Formula & Case & Functional & Remark & s-orbital spin population in the atom's PAW sphere [electrons] & Atomic p spin population (PAW sphere) [electrons] & on-site d spin population (PAW sphere) [electrons] \\
\hline
InGaZnO$_{4}$ (amorphous, low density, 5.24 g/cm³) & In atom (neighbours O at 2.05, 2.08, 2.08 and 2.21 Å; nearest metal Ga at 3.08 Å; 2.44 Å from the defect) at an O vacancy (charge +1; the missing O was bonded to 2 In and 1 Ga; nearest metals Ga at 1.8 Å, In at 2.3 Å, In at 2.4 Å, Ga at 3.2 Å and In at 3.4 Å) & LAK on r2SCAN geometries & a learned potential made the glass; this form is never the stable one in HSE06 & 0.003 & 0.001 & 0.003 \\